DFT results

hydroxylated monoclinic ZrO2 (-111) facet with 4.5 μ-OH groups per nm², surface Zr atom (bonded to 6 O, and to N of the adsorbate; 1.5 Å below the adsorbate-free surface's top heavy atom) beside intact adsorbed NMe3, coverage 0.75 per nm²
functional: r²SCAN ΔSCF on r²SCAN+rVV10 geometries
remark: its lab check passed, but had no case like this; its calibration, in a metal, may not carry over; less sure for a transition metal in a compound
Zr 3d5/2 binding energy (referenced to the vacuum level of the adsorbate-free surface, calibrated to one measured line): 185.90 eV